Computed values

With r²SCAN with a full core hole, we obtain for an O atom (neighbours Zn at 1.93 Å (which has 4 O), Zn at 2.04 Å (4 O), Zn at 2.07 Å (4 O), In at 2.18 Å (5 O)) in amorphous indium-zinc oxide (1:5 In:Zn) (sample 3, generated by quenching, no defect introduced, smeared by 1 eV, energy axis anchored to the peak position measured for ZnO) (remark: such values missed their lab check; a learned potential made the glass) an onset of the O K-edge absorption (where the cross-section reaches 0.25 Mb) of 531.39 eV, a centroid of the O K-edge absorption (over 528 to 548 eV) of 538.60 eV, a peak energy of the O K-edge absorption (1st of 5 peaks) of 532.8 eV, a peak energy of the O K-edge absorption (2nd of 5 peaks) of 537.4 eV, a peak energy of the O K-edge absorption (3rd of 5 peaks) of 541.1 eV and a peak energy of the O K-edge absorption (4th of 5 peaks) of 543.2 eV.
With r²SCAN with half a core hole, we obtain for an O atom (neighbours Ga at 1.83 Å (which has 4 O), In at 2.15 Å (5 O), In at 2.18 Å (5 O)) in InGaZnO4 in a low-density amorphous state at 5.24 g/cm³ (sample 5, generated by quenching, no defect introduced, smeared by 1 eV, energy axis anchored to the peak position measured for ZnO) (remark: such values missed their lab check; a learned potential made the glass) an onset of the O K-edge absorption (where the cross-section reaches 0.25 Mb) of 531.69 eV, a centroid of the O K-edge absorption (over 528 to 548 eV) of 538.49 eV, a peak energy of the O K-edge absorption (1st of 3 peaks) of 533.4 eV, a peak energy of the O K-edge absorption (2nd of 3 peaks) of 535.5 eV and a peak energy of the O K-edge absorption (3rd of 3 peaks) of 541.0 eV.
With r²SCAN with a full core hole, we obtain for an O atom (neighbours Ga at 1.87 Å (which has 4 O), Ga at 1.89 Å (4 O), Ga at 2.15 Å (5 O)) in amorphous gallium-zinc oxide (2:1 Ga:Zn) (sample 5, generated by quenching, no defect introduced, smeared by 1 eV, energy axis anchored to the peak position measured for ZnO) (remark: such values missed their lab check; a learned potential made the glass) an onset of the O K-edge absorption (where the cross-section reaches 0.25 Mb) of 532.66 eV, a centroid of the O K-edge absorption (over 528 to 548 eV) of 538.48 eV, a peak energy of the O K-edge absorption (1st of 2 peaks) of 534.5 eV and a peak energy of the O K-edge absorption (2nd of 2 peaks) of 538.0 eV.
Calculations on the mean spectrum of 64 random O atoms in amorphous Ga-Zn oxide (Ga:Zn = 1:1) (defect-free, 1 eV broadening, energy scale calibrated to ZnO's measured peak) with r²SCAN with half a core hole (remark: such values missed their lab check; a learned potential made the glass) yield an onset of the O K-edge absorption (where the cross-section reaches 0.25 Mb) of 532.43 eV, a centroid of the O K-edge absorption (over 528 to 548 eV) of 539.09 eV and a peak energy of the O K-edge absorption (the only peak) of 537.3 eV.
Calculations on an O atom (neighbours Ga at 1.87 Å (which has 4 O), Ga at 1.88 Å (4 O), Ga at 1.97 Å (4 O)) in amorphous indium-gallium oxide (1:2 In:Ga) (sample 8, generated by quenching, no defect introduced, smeared by 1 eV, energy axis anchored to the peak position measured for ZnO) with LAK with a full core hole on r²SCAN geometries (remark: such values missed their lab check; a learned potential made the glass) yield an onset of the O K-edge absorption (where the cross-section reaches 0.25 Mb) of 532.98 eV, a centroid of the O K-edge absorption (over 528 to 548 eV) of 538.44 eV, a peak energy of the O K-edge absorption (1st of 2 peaks) of 534.8 eV and a peak energy of the O K-edge absorption (2nd of 2 peaks) of 546.4 eV.
With r²SCAN with half a core hole, we obtain for an O atom (neighbours Ga at 1.89 Å (which has 4 O), Zn at 2.05 Å (5 O), Ga at 2.08 Å (5 O), In at 2.14 Å (5 O)) in amorphous indium gallium zinc oxide with an atomic ratio of In:Ga:Zn = 3:2:1 (sample 5, generated by quenching, no defect introduced, smeared by 1 eV, energy axis anchored to the peak position measured for ZnO) (remark: such values missed their lab check; a learned potential made the glass) an onset of the O K-edge absorption (where the cross-section reaches 0.25 Mb) of 532.67 eV, a centroid of the O K-edge absorption (over 528 to 548 eV) of 538.91 eV, a peak energy of the O K-edge absorption (1st of 2 peaks) of 535.4 eV and a peak energy of the O K-edge absorption (2nd of 2 peaks) of 538.0 eV.
Calculations on an O atom (neighbours Ga at 1.85 Å (which has 4 O), Ga at 1.91 Å (4 O), In at 2.29 Å (5 O); 1.82 Å from the defect) at an O vacancy (charge +2; the missing O was bonded to 1 In, 2 Ga and 1 Zn; nearest metals Ga at 1.9 Å, Ga at 2.2 Å, Zn at 2.3 Å, In at 2.7 Å and Ga at 3.0 Å) in amorphous In-Ga-Zn oxide (In:Ga:Zn = 2:3:1) (1 eV broadening, energy scale calibrated to ZnO's measured peak) with r²SCAN with half a core hole (remark: such values missed their lab check; a learned potential made the glass) yield an onset of the O K-edge absorption (where the cross-section reaches 0.25 Mb) of 532.06 eV, a centroid of the O K-edge absorption (over 528 to 548 eV) of 538.80 eV, a peak energy of the O K-edge absorption (1st of 5 peaks) of 534.4 eV, a peak energy of the O K-edge absorption (2nd of 5 peaks) of 537.2 eV, a peak energy of the O K-edge absorption (3rd of 5 peaks) of 539.8 eV and a peak energy of the O K-edge absorption (4th of 5 peaks) of 543.7 eV.
Calculations on an O atom (neighbours Zn at 1.89 Å (which has 3 O), Zn at 2.07 Å (4 O), In at 2.29 Å (6 O), In at 2.32 Å (5 O); 2.3 Å from the defect) at an O vacancy (charge 0; the missing O was bonded to 5 Zn; nearest metals Zn at 1.7 Å, Zn at 1.8 Å, Zn at 2.0 Å, Zn at 2.1 Å and Zn at 2.5 Å) in amorphous indium-zinc oxide (1:2 In:Zn) (broadened by 1 eV, energy scale aligned to the experimental peak of ZnO) with r²SCAN with a full core hole (remark: such values missed their lab check; a learned potential made the glass; it may ionize in a larger cell) yield an onset of the O K-edge absorption (where the cross-section reaches 0.25 Mb) of 531.50 eV, a centroid of the O K-edge absorption (over 528 to 548 eV) of 538.31 eV, a peak energy of the O K-edge absorption (1st of 3 peaks) of 533.5 eV, a peak energy of the O K-edge absorption (2nd of 3 peaks) of 538.3 eV and a peak energy of the O K-edge absorption (3rd of 3 peaks) of 544.0 eV.
Calculations on an O atom (of a hydroxyl; neighbours Ga at 1.89 Å (which has 4 O), Ga at 1.94 Å (4 O); H at 0.968 Å; 0.97 Å from the defect) at interstitial H (charge +1; as a hydroxyl; nearest metals Ga at 2.5 Å, Ga at 2.6 Å, Ga at 3.1 Å, Ga at 3.4 Å and Ga at 3.5 Å) in amorphous Ga-Zn oxide (Ga:Zn = 5:1) (1 eV broadening, energy scale calibrated to ZnO's measured peak) with LAK with a full core hole on r²SCAN geometries (remark: such values missed their lab check; a learned potential made the glass) yield an onset of the O K-edge absorption (where the cross-section reaches 0.25 Mb) of 534.60 eV, a centroid of the O K-edge absorption (over 528 to 548 eV) of 539.40 eV, a peak energy of the O K-edge absorption (1st of 4 peaks) of 536.1 eV, a peak energy of the O K-edge absorption (2nd of 4 peaks) of 539.2 eV, a peak energy of the O K-edge absorption (3rd of 4 peaks) of 543.7 eV and a peak energy of the O K-edge absorption (4th of 4 peaks) of 546.1 eV.
Calculations on an O atom (neighbours Ga at 1.88 Å (which has 4 O), Zn at 2.07 Å (4 O), Zn at 2.10 Å (4 O), In at 2.17 Å (6 O)) in amorphous indium gallium zinc oxide with an atomic ratio of In:Ga:Zn = 2:1:3 (sample 2, generated by quenching, no defect introduced, smeared by 1 eV, energy axis anchored to the peak position measured for ZnO) with LAK with a full core hole on r²SCAN geometries (remark: such values missed their lab check; a learned potential made the glass) yield an onset of the O K-edge absorption (where the cross-section reaches 0.25 Mb) of 532.32 eV, a centroid of the O K-edge absorption (over 528 to 548 eV) of 538.44 eV, a peak energy of the O K-edge absorption (1st of 4 peaks) of 534.2 eV, a peak energy of the O K-edge absorption (2nd of 4 peaks) of 535.5 eV, a peak energy of the O K-edge absorption (3rd of 4 peaks) of 537.7 eV and a peak energy of the O K-edge absorption (4th of 4 peaks) of 545.1 eV.
Calculations on an O atom (neighbours Ga at 1.82 Å (which has 4 O), Zn at 1.95 Å (4 O), Zn at 1.96 Å (4 O)) in amorphous gallium-zinc oxide (1:2 Ga:Zn) (sample 5, generated by quenching, no defect introduced, smeared by 1 eV, energy axis anchored to the peak position measured for ZnO) with LAK with a full core hole on r²SCAN geometries (remark: such values missed their lab check; a learned potential made the glass) yield an onset of the O K-edge absorption (where the cross-section reaches 0.25 Mb) of 532.20 eV, a centroid of the O K-edge absorption (over 528 to 548 eV) of 538.48 eV, a peak energy of the O K-edge absorption (1st of 2 peaks) of 534.0 eV and a peak energy of the O K-edge absorption (2nd of 2 peaks) of 541.3 eV.
With LAK with a full core hole on r²SCAN geometries, we obtain for an O atom (neighbours Ga at 1.98 Å (which has 5 O), In at 2.14 Å (5 O), In at 2.18 Å (6 O), In at 2.27 Å (6 O)) in amorphous indium-gallium oxide (2:1 In:Ga) (sample 8, generated by quenching, no defect introduced, smeared by 1 eV, energy axis anchored to the peak position measured for ZnO) (remark: such values missed their lab check; a learned potential made the glass) an onset of the O K-edge absorption (where the cross-section reaches 0.25 Mb) of 531.81 eV, a centroid of the O K-edge absorption (over 528 to 548 eV) of 538.58 eV, a peak energy of the O K-edge absorption (1st of 3 peaks) of 533.4 eV, a peak energy of the O K-edge absorption (2nd of 3 peaks) of 537.5 eV and a peak energy of the O K-edge absorption (3rd of 3 peaks) of 540.3 eV.
With r²SCAN with a full core hole, we obtain for an O atom (neighbours Ga at 1.82 Å (which has 4 O), Ga at 1.83 Å (4 O), Ga at 2.18 Å (5 O); 2.43 Å from the defect) at an O vacancy (charge +2; the missing O was bonded to 3 Ga; nearest metals Ga at 1.9 Å, Ga at 2.1 Å, Ga at 2.4 Å, Ga at 3.5 Å and Ga at 3.5 Å) in amorphous Ga2O3 (a-Ga2O3) (broadened by 1 eV, energy scale aligned to the experimental peak of ZnO) (remark: such values missed their lab check; a learned potential made the glass) an onset of the O K-edge absorption (where the cross-section reaches 0.25 Mb) of 531.99 eV, a centroid of the O K-edge absorption (over 528 to 548 eV) of 538.81 eV, a peak energy of the O K-edge absorption (1st of 3 peaks) of 534.4 eV, a peak energy of the O K-edge absorption (2nd of 3 peaks) of 537.7 eV and a peak energy of the O K-edge absorption (3rd of 3 peaks) of 540.4 eV.
With LAK with a full core hole on r²SCAN geometries, we obtain for an O atom (neighbours In at 2.16 Å (which has 5 O), In at 2.17 Å (5 O), In at 2.21 Å (5 O), In at 2.22 Å (6 O)) in amorphous In2O3 (a-In2O3) (sample 6, generated by quenching, no defect introduced, smeared by 1 eV, energy axis anchored to the peak position measured for ZnO) (remark: such values missed their lab check; a learned potential made the glass) an onset of the O K-edge absorption (where the cross-section reaches 0.25 Mb) of 531.79 eV, a centroid of the O K-edge absorption (over 528 to 548 eV) of 538.01 eV, a peak energy of the O K-edge absorption (1st of 4 peaks) of 533.5 eV, a peak energy of the O K-edge absorption (2nd of 4 peaks) of 536.5 eV, a peak energy of the O K-edge absorption (3rd of 4 peaks) of 538.9 eV and a peak energy of the O K-edge absorption (4th of 4 peaks) of 543.9 eV.
With r²SCAN with a full core hole, we obtain for an O atom (neighbours Zn at 2.03 Å (which has 4 O), In at 2.15 Å (5 O), In at 2.28 Å (5 O), In at 2.32 Å (5 O); 2.6 Å from the defect) at an O vacancy (charge +2; the missing O was bonded to 4 In and 1 Zn; nearest metals Zn at 2.2 Å, In at 2.5 Å, In at 2.6 Å, In at 2.7 Å and In at 2.8 Å) in amorphous indium-zinc oxide (5:1 In:Zn) (broadened by 1 eV, energy scale aligned to the experimental peak of ZnO) (remark: such values missed their lab check; a learned potential made the glass) an onset of the O K-edge absorption (where the cross-section reaches 0.25 Mb) of 531.39 eV, a centroid of the O K-edge absorption (over 528 to 548 eV) of 538.04 eV, a peak energy of the O K-edge absorption (1st of 3 peaks) of 533.5 eV, a peak energy of the O K-edge absorption (2nd of 3 peaks) of 536.7 eV and a peak energy of the O K-edge absorption (3rd of 3 peaks) of 539.6 eV.
Calculations on an O atom (neighbours Ga at 1.82 Å (which has 4 O), Ga at 1.86 Å (4 O), Zn at 1.98 Å (4 O)) in amorphous indium gallium zinc oxide with an atomic ratio of In:Ga:Zn = 1:1:2 (sample 8, generated by quenching, no defect introduced, smeared by 1 eV, energy axis anchored to the peak position measured for ZnO) with LAK with a full core hole on r²SCAN geometries (remark: such values missed their lab check; a learned potential made the glass) yield an onset of the O K-edge absorption (where the cross-section reaches 0.25 Mb) of 532.70 eV, a centroid of the O K-edge absorption (over 528 to 548 eV) of 538.52 eV and a peak energy of the O K-edge absorption (the only peak) of 535.2 eV.